## InCrS₃ in R3̄, temperature: 300
r²SCAN results
remark: without scattering by spins
lattice thermal conductivity in its best direction at 300 K by the Boltzmann equation in r2SCAN: 5.29 W/(m K)
mean lattice thermal conductivity with one isotope of each element at 300 K by the Boltzmann equation in r2SCAN: 4.97 W/(m K)
lattice thermal conductivity along a at 300 K by the Boltzmann equation in r2SCAN: 4.78 W/(m K)
lattice thermal conductivity along b at 300 K by the Boltzmann equation in r2SCAN: 4.78 W/(m K)
lattice thermal conductivity along c at 300 K by the Boltzmann equation in r2SCAN: 5.29 W/(m K)

## InSbS in C2/m
HSE results
theoretical least direct gap: 1.89 eV

## LiSi₅C₅ in P3m1
r²SCAN results
volume: 10.9 Å³/atom

## TiBr2 in P63/mmc
r2SCAN+D4 results
shear modulus: 15 GPa
Young's modulus: 37 GPa

## monoclinic AlNbO₄
HSE results
theoretical band gap: 5.12 eV

## cristobalite-like GeSe₂ in I4̄2d
r2SCAN+rVV10 results
density: 4.73 g/cm³
energy above competing phases: -34 meV/atom
cohesive energy: 3.46 eV/atom
experiment: GeSe2 (amorphous): density 4.16 g/cm³ (293 K); GeSe2 (phase not stated): cohesive energy 3.14 eV per atom (heats of formation)

## Na6Fe3(PO4)4 in I-43d
r2SCAN+U results
formation energy: -2.32 eV/atom

## ErWB4 in Pbam
r²SCAN results
volume: 10.4 Å³/atom

## GaAl₄B₆ in R3̄m, spin-orbit: if heavy
r²SCAN results
logarithmic mean energy of the phonons that couple in r2SCAN, with any correction for spin-orbit coupling: 25.4 meV
London penetration depth without defects in r2SCAN, with any correction for spin-orbit coupling: 30 nm
coherence length without defects in r2SCAN, with any correction for spin-orbit coupling: 131 nm
spread of the superconducting gap over the Fermi surface in r2SCAN, with any correction for spin-orbit coupling: 71 %
product of λ and the phonons' mean square energy in r2SCAN, with any correction for spin-orbit coupling: 1348 meV²

## W₃Mn in Fm3̄m
r2SCAN+rVV10 results
net magnetic moment: 0.45 μB/atom

## Mo2P in P21/m
r²SCAN results
density: 8.29 g/cm³
energy above competing phases: 13 meV/atom
states at Fermi level: 0.50 per eV per atom

## BiScS₃ in P2₁/m
HSE results
theoretical least direct gap: 2.18 eV

## Pt4IrSe4 in P21/c
r²SCAN results
bulk modulus: 144 GPa

## Ti6Sb2N in P-3m1
r²SCAN results
formation energy: -0.81 eV/atom

## U₂Ni₂In in P4/mbm
r²SCAN results
largest atomic moment: 2.00 μB
magnetisation: 0.00 T
size of the spin polarisation at Fermi level: 0.00 %
lead of parallel spins over the best other order: -18 meV per magnetic atom

## ZnAl2SnAs4 in Pmn21
r²SCAN results
volume: 24.0 Å³/atom